First-principles data

Calculations on orthorhombic Ti<sub>3</sub>NbO<sub>8</sub> (space group Cmmm) with DFT-PBEsol (remark: doubtful: the average over energy may be far from the value at the Fermi level itself, and can even change the other way) yield an average DOS within approximately ±0.4 eV of the Fermi level of 0.481 states/eV per atom.
With DFT-PBE, we obtain for O<sub>N</sub> (site 2 of 6) in orthorhombic WTaN<sub>2</sub> (space group Pmm2) (16.7% O) an average DOS within approximately ±0.4 eV of the Fermi level of 0.453 states/eV per atom.